DFT results

Compound  Case  Method  Remark  Result
Zn_3 cluster on clean NiSi(010), Miller index in the Pnma setting (b = shortest axis)  lowest energy found, reactions with the surface allowed  r²SCAN+rVV10  may include a change of the surface itself; it reacts with the surface, and a lower structure may well be missing; the thin slab distorts; the surface is metastable, as it has a lower form  shortest Zn-Zn distance in the cluster 2.95 Å; min. distance to a surface silicon atom 2.37 Å; net Bader charge of the cluster 0.82 e; sum of the Hirshfeld spin moments of the cluster atoms 0.0 Bohr magnetons; metal–support adhesion energy of the whole cluster, with the free cluster held in its adsorbed shape (positive if bound) 5.92 eV
Zn_3 cluster on bare TaN(100) with a distorted cubic structure of the substrate  lowest in energy among the heaped or upright isomers  GGA-PBEsol  a soft, vacancy-free slab, unlike the real crystal  shortest Zn-Zn distance in the cluster 2.57 Å; min. distance to a surface nitrogen atom 2.69 Å; net Bader charge of the cluster -0.21 e; sum of the Hirshfeld spin moments of the cluster atoms 0.0 Bohr magnetons; metal–support adhesion energy of the whole cluster, with the free cluster held in its adsorbed shape (positive if bound) 1.87 eV
6-atom zinc cluster supported on monolayer PtSe2 in the 1T phase  lowest in energy among the heaped or upright isomers  r²SCAN+rVV10  -  shortest Zn-Zn distance in the cluster 2.45 Å; min. distance to a surface selenium atom 2.64 Å; net Bader charge of the cluster 1.53 e; sum of the Hirshfeld spin moments of the cluster atoms 0.0 Bohr magnetons; metal–support adhesion energy of the whole cluster, with the free cluster held in its adsorbed shape (positive if bound) 2.86 eV
Zn_6 cluster adsorbed on Cu(111)  lowest-energy flat-lying configuration  r²SCAN+rVV10  -  shortest Zn-Zn distance in the cluster 2.56 Å; min. distance to a surface copper atom 2.42 Å; net Bader charge of the cluster 0.60 e; sum of the Hirshfeld spin moments of the cluster atoms 0.0 Bohr magnetons; metal–support adhesion energy of the whole cluster, with the free cluster held in its adsorbed shape (positive if bound) 8.48 eV
Zn_4 on graphene  lowest-energy flat-lying configuration  r²SCAN+rVV10  -  shortest Zn-Zn distance in the cluster 2.65 Å; min. distance to a surface carbon atom 3.41 Å; net Bader charge of the cluster 0.07 e; sum of the Hirshfeld spin moments of the cluster atoms 0.0 Bohr magnetons; metal–support adhesion energy of the whole cluster, with the free cluster held in its adsorbed shape (positive if bound) 0.63 eV